formula  symmetry  system  functional  remark  result
Cu₃Ga  No. 225  -  OFR2  -  E_f -0.1 eV atom⁻¹
InGaAlSb₃  No. 1  P1 order  PBEsol  doubtful: the cells may differ in a second way, such as a distortion that only some of them made, so their differences needn't come from the stated change  density of electronic states g(E) within roughly 0.4 eV on either side of the Fermi level 0.469 states/eV per atom; ΔE vs. I4mm order 1.244 meV/atom
CuAl₃In₂Se₈  No. 81  -  PBEsol  doubtful  orientationally averaged effective hole mass (harmonic average) 1.188 m_0
ZnSnSe₃  No. 148  -  HSE06  doubtful: it relaxed to a cell whose proportions differ from the given one's by over 8%  calculated band-gap energy 1.3 eV
Pb₄SnSTe₄  No. 139  -0.8% uniaxial strain along [001]  PBEsol  -  energy relative to the unstrained structure 0.848 meV/atom; uniaxial stress σ (positive in tension) -1.068 GPa
Hf4Mo3  R-3m  -  SCAN+rVV10  -  volume 18 Å^3/atom
Sc₄N₂Se₃  No. 12  -  HSE06  -  volume 19 Å^3/atom
TmCuGe  No. 186  +1.2% uniaxial strain along [11-20]  HSE06  -  magnetization M 0.7 μB/atom
Sc₂GaAlN₄  No. 82  +3% uniaxial strain along [110], other dimensions held  PBEsol  -  energy relative to the unstrained structure 8.299 meV/atom; uniaxial stress σ (positive in tension) 6.999 GPa
Ti₂NbSb  No. 40  -2.25% biaxial strain in the (001) plane, other dimensions held  PBEsol  -  density of electronic states g(E) within roughly 0.2 eV on either side of the Fermi level 1.281 states/eV per atom; energy relative to the unstrained structure 19.76 meV/atom; mean in-plane stress σ∥ (positive = tensile) -8.118 GPa
Ti₂BiSb₃  No. 42  +0.5% biaxial strain in the (001) plane  HSEsol  -  calculated band-gap energy 0.0 eV
La₂S₂HF  No. 187  on the lattice of La2Se2HF  LDA  -  calculated min. direct gap 2.232 eV